According to rev-vdW-DF2, the band of the bend of OH bonded to Hf and Si (one mode per cell) at the reacting site before the step O-HfCl2(OH)* + H2O → O-HfCl(OH)2* + HCl (earlier: HfCl4 binds at O-H and loses Cl as HCl, then H2O replaces the grafted group's Cl with OH, releasing HCl) on α-cristobalite SiO2(101) with 4.9 single silanols per nm² (1.6 nm² cell) (remark: not checked against measurements) has an out-of-plane IR intensity per cell of 210 km/mol.
At the rev-vdW-DF2 level, the band of the antisymmetric C-H stretch of CH3 bonded to Ge (2 modes per cell) at the reacting site after the step GeH3CH3(g) → GeH2CH3* + H* (at the two atoms of one dimer (bare Si and bare Si)) on clean Si(001)-2×1 (2.4 nm² cell) (remark: not checked against measurements; the product may have lower forms) shows an out-of-plane IR intensity per cell of 2.8 km/mol.